Crystal & Symmetry & System & Method & Result \\
\hline
WRu$_{2}$Ge & P4/mmm, no. 123 & - & DFT-PBEsol & elastic modulus C$_{13}$ 232.4 GPa; elastic modulus C$_{33}$ 383.1 GPa; elastic modulus C$_{44}$ 120.9 GPa; intraband plasma frequency ω$_{p}$ (isotropic average) 6.353 eV; ħω_p,ab 6.872 eV; Drude plasma energy ħω_p along the c axis 5.160 eV \\
Ta$_{2}$Si & I4/mcm, no. 140 & uniaxial strain ε = -1.2% along [100] & hybrid DFT (HSE06) & wavenumber of the lowest-lying optical phonon at the Brillouin zone centre (negative if imaginary) 97.39 cm^-1 \\
RhAlI$_{6}$ & C2, no. 5 & - & HSE06+D3 & atomic volume 35 Å3/atom \\
ZrTiGe$_{2}$Sb$_{2}$ & P4mm, no. 99 & - & rSCAN & atomic volume 20 Å3/atom \\
MgVI$_{4}$ & R$\bar{3}$m, no. 166 & uniaxial strain ε = +2.4% along [11$\bar{2}$0] & r2SCAN+rVV10 & magnetic moment per atom 0.5 μB per atom \\
ordered YAs$_{0.75}$Sb$_{0.25}$ & Cmmm, no. 65 & - & DFT (r2SCAN) & average DOS within approximately ±0.2 eV of the Fermi level 0.088 states/eV per atom \\
BaSr$_{3}$Pd & Pm$\bar{3}$m, no. 221 & - & DFT (LDA) & average DOS within approximately ±0.2 eV of the Fermi level 0.770 states/eV per atom; Hill-averaged shear modulus G$_{H}$ 11.79 GPa; Hill-averaged Young's modulus 30.18 GPa; elastic modulus C$_{11}$ 43.58 GPa; elastic modulus C$_{12}$ 12.47 GPa; elastic modulus C$_{44}$ 9.79 GPa \\
Sc2InAlN4 & P4mm & - & DFT-PBEsol & enthalpy of formation -1.2 eV/atom \\